{"compound": "Σ5(310) Cu GB with S_Cu at the loose site and a vacancy V_Cu at the tight site", "method": "PET-MAD (a learned potential)", "E_seg per defect [eV]": -1.12, "grain-boundary energy γGB [J/m²]": 0.115, "excess volume Vex [angstrom]": 0.938}
{"compound": "oxygen on Co(0001)", "method": "BEEF-vdW (VASP)", "ΔE_ads(O, θ = 1/4 ML) [eV]": -2.58, "differential O adsorption energy from 1/4 to 1/2 ML [eV]": -1.56, "incremental adsorption energy of O from 1/2 to 1 ML coverage [eV]": -0.812, "Φ(1/4 ML) − Φ(clean) [eV]": 0.70}
{"compound": "Li hopping along O-Si⁴⁺-O at a Si(001)/SiO2 interface, model B (around 31: Si-O-Si 157° and 141°) at -1.5% strain with charge +1", "method": "PET-MAD (a learned potential)", "ΔEf referenced to the atom in the Si crystal and the host at the same charge q [eV]": -1.18, "energy difference for the hop (final minus initial) [eV]": -0.145}
{"compound": "S-doped Ir Σ17(410) grain boundary (structure II, dopants at both interstitial site 1 and the open substitutional site)", "method": "PET-MAD (a learned potential)", "E_seg per defect [eV]": -2.28, "excess volume Vex [angstrom]": 1.42}